Calculated properties

| compound | space group | case | theory | remark | result |
|---|---|---|---|---|---|
| amorphous In-Zn oxide (In:Zn = 1:1) | - | Zn atom (bonded to 4 O and 1 H; to 4 O without the defect; 2.19 Å from the defect) at interstitial H (charge -1; as H on metal; nearest metals Zn at 1.6 Å, In at 1.9 Å, Zn at 2.2 Å, In at 3.2 Å and In at 3.2 Å) | DFT-r2SCAN | such values missed their lab check; a learned potential made the glass; usually not the lowest form at this charge | ⁶⁷Zn quadrupolar coupling constant C_Q -14.1 MHz; η (EFG) 0.69 |
| aluminium nitride (AlN) | - | Li_Al-Mg_Al, charge 0, spin 3/2, about Cs symmetry, nucleus: N with 3 Al at 1.86 to 1.87 Å and 1 Li at 2.03 Å, 3.08 Å from the atom with the most spin | DD-PBE0 on HSE06 geometries | - | ¹⁴N Fermi contact hyperfine constant 5.60 MHz; ¹⁴N anisotropic hyperfine constant b (A∥ = a + 2b) 2.50 MHz; CQ(¹⁴N) 0.81 MHz; ∫(ρ↑ − ρ↓) dV over the atom's Voronoi cell 0.198 electrons |
| C | Fd-3m | Cr on C's site, charge 0, spin 1, about Td symmetry, nucleus: C with 4 C at 1.54 to 1.56 Å, 2.96 Å from the atom with the most spin, mean of 12 alike | PBEsol on HSE06 geometries | - | isotropic ¹³C hyperfine coupling constant -0.48 MHz; anisotropic ¹³C HFC A_aniso (A∥ = A_iso + 2A_aniso) 0.77 MHz; ∫(ρ↑ − ρ↓) dV over the atom's Voronoi cell 0.000 electrons |
| Ga2O3 in the amorphous phase | - | O atom (bonded to 2 Ga at 1.82 to 1.84 Å), pristine, quenched model 6 | r2SCAN with semicore states | such values missed their lab check; a learned potential made the glass; the sign means little, as η is near 1 | ¹⁷O quadrupole coupling C_Q (eQV_zz/h) -5.51 MHz |